Simulation summary

HSE06 hybrid DFT run on ordered In0.25Al0.75As (P-43m), Pb substituting for In, ordered phase of the alloy finished: shortest Pb–As separation, defect charge 0 = 2.75 Å, Pb off-site displacement, q = 0 = 0.01 Å, shortest Pb–As separation, defect charge -1 = 2.81 Å, Pb off-site displacement, q = -1 = 0.04 Å